| crystal | space group | case | method | remark | result |
|---|---|---|---|---|---|
| SnAgHo | P6_3mc | p-type carriers | r²SCAN+SOC | The undoped crystal's own electrons and holes change the coefficient by 10 μV/K or more up to 10²⁰ per cm³ at 300 K, up to 10²⁰ at 600 K and up to 10²¹ at 900 K, and the second set's often at heavier doping and lower temperature too. Those values, of which some even have their sign reversed, hang on the overlap, and on giving electrons and holes the same relaxation time. r2SCAN can close a real gap. In the DFT code and without spin-orbit coupling, HSE06 gives these bands no gap | S (600 K, doping 1e+18 cm⁻³) -25 μV K⁻¹; S (600 K, doping 1e+19 cm⁻³) -25 μV K⁻¹; S (600 K, doping 1e+20 cm⁻³) -24 μV K⁻¹; S (600 K, doping 1e+21 cm⁻³) 14 μV K⁻¹ |
| Ta3SbP6O24 | R3 | n-type carriers | HSE06+SOC | The electrons are so heavy that they may hop rather than move in bands, which the calculation assumes | S (600 K, doping 1e+18 cm⁻³) -753 μV K⁻¹; S (600 K, doping 1e+19 cm⁻³) -555 μV K⁻¹; S (600 K, doping 1e+20 cm⁻³) -356 μV K⁻¹; S (600 K, doping 1e+21 cm⁻³) -153 μV K⁻¹ |
| ScCu4In | F-43m | holes | r²SCAN+SOC | The undoped crystal's own electrons and holes change the coefficient by 10 μV/K or more up to 10²¹ per cm³ at 300 K, up to 10²¹ at 600 K and up to 10²¹ at 900 K, and the second set's often at heavier doping and lower temperature too. Those values hang on the overlap, and on giving electrons and holes the same relaxation time. r2SCAN can close a real gap. HSE06 gives these bands no gap | S (600 K, doping 1e+18 cm⁻³) 21 μV K⁻¹; S (600 K, doping 1e+19 cm⁻³) 23 μV K⁻¹; S (600 K, doping 1e+20 cm⁻³) 35 μV K⁻¹; S (600 K, doping 1e+21 cm⁻³) 81 μV K⁻¹ |
| K2Pb2O3 | I213 | electrons | r²SCAN+SOC | - | S (600 K, doping 1e+18 cm⁻³) -515 μV K⁻¹; S (600 K, doping 1e+19 cm⁻³) -319 μV K⁻¹; S (600 K, doping 1e+20 cm⁻³) -148 μV K⁻¹; S (600 K, doping 1e+21 cm⁻³) -50 μV K⁻¹ |
| Al3CuP2Se2 | P-4m2 | p-type carriers | HSE06+SOC | - | S (600 K, doping 1e+18 cm⁻³) 716 μV K⁻¹; S (600 K, doping 1e+19 cm⁻³) 518 μV K⁻¹; S (600 K, doping 1e+20 cm⁻³) 324 μV K⁻¹; S (600 K, doping 1e+21 cm⁻³) 147 μV K⁻¹ |
| AlGeO3 | P-31m | n-type carriers | r²SCAN+SOC | - | S (600 K, doping 1e+18 cm⁻³) -479 μV K⁻¹; S (600 K, doping 1e+19 cm⁻³) -284 μV K⁻¹; S (600 K, doping 1e+20 cm⁻³) -115 μV K⁻¹ |
| KAsOF4 | P2_1/c | p-type carriers | r²SCAN+SOC | The holes are so heavy that they may hop rather than move in bands, which the calculation assumes | S (600 K, doping 1e+18 cm⁻³) 797 μV K⁻¹; S (600 K, doping 1e+19 cm⁻³) 599 μV K⁻¹; S (600 K, doping 1e+20 cm⁻³) 400 μV K⁻¹; S (600 K, doping 1e+21 cm⁻³) 198 μV K⁻¹ |
| wakefieldite (VYO4) | - | n-type carriers | HSE06+SOC | - | S (600 K, doping 1e+18 cm⁻³) -601 μV K⁻¹; S (600 K, doping 1e+19 cm⁻³) -403 μV K⁻¹; S (600 K, doping 1e+20 cm⁻³) -213 μV K⁻¹; S (600 K, doping 1e+21 cm⁻³) -70 μV K⁻¹ |